Relaxed structures from a DFT study of In at the coincidence interface of Mo(110) with bcc Ta(110)

They can include metastable forms and reference structures, such as a clean host or a free molecule. Learned potentials proposed many of the starting structures, and made any amorphous part.

A slab (InMo55Ta32), relaxed in r2SCAN with the first 17 atoms held:
88
Lattice="8.1857 0 0 -2.7286 7.7175 0 0 0 35.09" pbc="T T F"
Ta 0.708 0.125 13.314
Ta 3.364 1.287 13.292
Ta 6.138 2.074 13.314
Ta 0.764 3.126 13.301
Ta 3.575 4.18 13.314
Ta 6.35 4.964 13.292
Ta 0.819 6.128 13.314
Ta 3.491 6.987 13.344
Mo 4.412 0.63 15.666
Mo 1.676 0.697 15.743
Mo 7.089 0.718 15.71
Mo 3.439 3.192 15.743
Mo 6.141 3.328 15.743
Mo -0.281 5.822 15.743
Mo 2.494 5.797 15.71
Mo 5.173 5.881 15.666
Mo 0.693 3.268 15.888
In 0.739 3.065 4.26
Ta 4.861 0.218 6.476
Ta 7.589 1.183 6.471
Ta 2.192 2.121 6.534
Ta 4.869 3.113 6.472
Ta -0.644 4.126 6.528
Ta 2.129 5.038 6.471
Ta 4.856 6.007 6.474
Ta -0.604 6.98 6.473
Ta 0.756 0.209 8.702
Ta 3.506 1.182 8.728
Ta 6.217 2.135 8.7
Ta 0.769 3.118 8.712
Ta 3.507 4.097 8.703
Ta 6.218 5.053 8.723
Ta 0.78 6.025 8.702
Ta 3.497 6.975 8.685
Ta 4.851 0.232 11.006
Ta 7.58 1.18 11.011
Ta 2.117 2.165 11.031
Ta 4.867 3.119 11.015
Ta -0.579 4.072 11.019
Ta 2.136 5.06 11.02
Ta 4.871 6.006 11.002
Ta -0.599 6.974 11.014
Mo 2.558 1.947 17.946
Mo 3.43 7.119 17.945
Mo -0.21 1.976 17.963
Mo 5.263 1.972 17.959
Mo 1.609 4.547 17.959
Mo -1.163 4.578 17.957
Mo 4.325 4.553 17.971
Mo -2.038 7.132 17.966
Mo 0.709 7.107 17.963
Mo 1.605 0.682 20.17
Mo 4.337 0.689 20.181
Mo 7.066 0.689 20.184
Mo 0.706 3.256 20.177
Mo 3.432 3.268 20.17
Mo 6.156 3.259 20.176
Mo -0.209 5.835 20.174
Mo 2.519 5.835 20.184
Mo 5.242 5.836 20.183
Mo -0.216 1.976 22.408
Mo 2.519 1.973 22.435
Mo 5.249 1.971 22.406
Mo -1.12 4.547 22.411
Mo 4.335 4.542 22.402
Mo 1.604 4.551 22.408
Mo -2.026 7.122 22.402
Mo 0.703 7.118 22.406
Mo 3.427 7.119 22.41
Mo 1.623 0.707 24.624
Mo 7.074 0.7 24.647
Mo 3.414 3.239 24.624
Mo 6.148 3.25 24.646
Mo -0.205 5.845 24.648
Mo 2.51 5.818 24.647
Mo 5.245 5.834 24.624
Mo 4.36 0.671 24.659
Mo 0.676 3.276 24.659
Mo 2.519 1.972 26.72
Mo 5.278 1.946 26.8
Mo -0.244 2.001 26.797
Mo 4.335 4.541 26.802
Mo 1.574 4.567 26.797
Mo -2.03 7.124 26.803
Mo 0.732 7.097 26.801
Mo -1.14 4.562 26.889
Mo 3.445 7.105 26.892
Mo 5.242 5.835 28.589
